Compound & Space group & Functional & Electron occupation of the 6s subshell per bismuth atom & Centroid of the occupied Bi 6s PDOS (E_VBM = 0) [eV] & Electron occupation of the 6p subshell per bismuth atom & Electron occupation of the 4s subshell per germanium atom & Centroid of the occupied Ge 4s PDOS (E_VBM = 0) [eV] & Electron occupation of the 4p subshell per germanium atom \\
\hline
BiGeTe3 & P-31m & r2SCAN+rVV10 & 2.0 & -10.93 & 2.6 & 1.4 & -9.65 & 2.5 \\